Simulation summary

compound  case  functional  remark  result
silylation channel of the gas-phase TiBr4 + SiH4 reaction leading to Ti(SiH3)Br3 + HBr  -  r²SCAN-D4//ωB97X-D3(BJ)  not checked against measurements  reaction enthalpy at 298 K 174.0 kJ/mol
gas-phase reaction Al(N(CH3)2)2Cp → AlH(N(CH3)2)Cp + CH3NCH2  -  CCSD(T)//PBE0-D3(BJ)  not checked against measurements  reaction enthalpy at 298 K 143.7 kJ/mol
the gas-phase protolysis TiF4 + HCl → TiClF3 + HF  -  r²SCAN-D4//ωB97X-D3(BJ)  the same calculation in ωB97M-V missed its lab check on transition metals' reaction enthalpies  reaction enthalpy at 298 K 29.2 kJ/mol
gas-phase reaction of Co(CO)3 with SiH2Cl2 giving the oxidative-addition product Co(SiH2Cl)Cl(CO)3  -  PBE0-D3(BJ)//ωB97X-D3(BJ)  the same calculation in ωB97M-V missed its lab check on transition metals' reaction enthalpies  reaction enthalpy at 298 K -34.2 kJ/mol
the gas-phase insertion SiCl4 + SiH2 → SiH2ClSiCl3  -  r²SCAN-D4//ωB97X-D3(BJ)  -  reaction enthalpy at 298 K -247.3 kJ/mol
the gas-phase reaction MgH2 + NH3 → MgH(NH2) + H2  -  ωB97M-V//PBE0-D3(BJ)  not checked against measurements  reaction enthalpy at 298 K -44.5 kJ/mol; Gibbs energy of reaction at 298 K and 1 bar -43 kJ/mol; Gibbs energy of reaction at 500 K and 1 bar -43 kJ/mol; Gibbs energy of reaction at 700 K and 1 bar -44 kJ/mol
gas-phase reaction AlH2(N(CH3)2) → AlH2(CH3NCH2) + H  -  CCSD(T)//PBE0-D3(BJ)  not checked against measurements  reaction enthalpy at 298 K 381.8 kJ/mol
gas-phase reaction Al(CH3)3 + SiH3OH → Al(OSiH3)(CH3)2 + CH4  second reactant: a molecular model of a lone silanol, in its smallest model; surface modeled: silica  ωB97M-V//ωB97X-D3(BJ)  not checked against measurements  reaction enthalpy at 298 K -170.6 kJ/mol; Gibbs energy of reaction at 100 °C and 1 bar -166.8 kJ/mol; Gibbs energy of reaction at 200 °C and 1 bar -164.8 kJ/mol; Gibbs energy of reaction at 300 °C and 1 bar -162.6 kJ/mol; Gibbs energy of reaction at 400 °C and 1 bar -160.1 kJ/mol
gas-phase reaction SiCl3(StBu) → SiCl3(SH) + Me2C=CH2  -  PBE0-D3(BJ)  not checked against measurements  reaction enthalpy at 298 K 86.4 kJ/mol; reaction entropy at 298 K and 1 bar 189 J/(mol K)
vapor-phase conversion of ScBr3 and Al(CH3)2Cl into ScBr2Cl and Al(CH3)2Br by exchange of ligands  -  PBE0-D3(BJ)//ωB97X-D3(BJ)  not checked against measurements  reaction enthalpy at 298 K 1.2 kJ/mol
gas-phase protolysis CuCl + (CH3)3CNH2 → Cu((CH3)3CNH) + HCl  -  CCSD(T)//ωB97X-D3(BJ)  the same calculation in ωB97M-V missed its lab check on transition metals' reaction enthalpies  reaction enthalpy at 298 K 124.8 kJ/mol
gas-phase insertion reaction of SiCl2 with NbBr5 giving Nb(SiBrCl2)Br4  -  PBE0-D3(BJ)//ωB97X-D3(BJ)  the same calculation in ωB97M-V missed its lab check on transition metals' reaction enthalpies  reaction enthalpy at 298 K -152.6 kJ/mol